compound & space group & system & theory & density of electronic states g(E) within roughly 0.4 eV on either side of the Fermi level [states/eV per atom] \\
\hline
Ba1 Sb2 Sn1 Zn1 & Cc & neutral tin-on-zinc antisite defect, 30-atom cell & AM05 & 0.237 \\
MgZrPdIn & F-43m & - & DFT (PBEsol) & 0.414 \\
Mo2 S8 Ta1 V1 & Pmm2 & neutral sulfur vacancy (next to 2 Mo and 1 V), 24-atom cell & DFT (PBEsol) & 0.462 \\
Ge4 Si4 Ti3 V1 & C2 & neutral silicon-on-germanium antisite defect (next to 3 Ge, 2 Si, 2 Ti and 3 V), 36-atom cell & HSE06 hybrid DFT & 0.246 \\